Simulation summary

YFePdGe2 (I-4m2) by r2SCAN → electronic density of states at the Fermi level N(EF) 0.39 per eV per atom
Pt6ZnGa8 (R-3) by r2SCAN → electronic density of states at the Fermi level N(EF) 0.22 per eV per atom